Computed values

the dissociation of adsorbed SiHF into adsorbed SiH and F on Ru(0001) was studied in harmonic transition-state theory on optB88-vdW//rev-vdW-DF2 (remark: the same calculation in rev-vdW-DF2 missed its lab check on barriers; the barrier may be far too high, as the path may not begin at the reactant's lowest pose), where its log10 of the backward rate constant in s⁻¹ (300 °C, per site at unit coverages) equals 9.6. the loss of one H atom from adsorbed NH3 to the Mo(110) surface, leaving NH2* and H*, at an oxygen precoverage of 10.7 atoms per nm² (supercell area of 1.12 nm²) was studied in harmonic transition-state theory on r2SCAN+rVV10//rev-vdW-DF2 (remark: the same calculation in rev-vdW-DF2 missed its lab check on clean surfaces' barriers; the layer rearranges into a lower form than its reference; the layer has a lower arrangement that the search missed; the barrier may be too high, as the path starts above the reactants' lowest state), where its log10 of the backward rate constant in s⁻¹ (300 °C, per site at unit coverages) equals -0.8. Within harmonic transition-state theory on RPBE//rev-vdW-DF2, the reaction SiCl2SiCl3* → SiCl3* + SiCl2* on Si-terminated tetragonal MoSi2(112) precovered with 3.2 CH per nm² (supercell area of 1.24 nm²) (remark: the surface itself rearranges; the barrier may be too high, as the path starts above the reactants' lowest state) is found to have a log10 of the backward rate constant in s⁻¹ (300 °C, per site at unit coverages) of -5.9.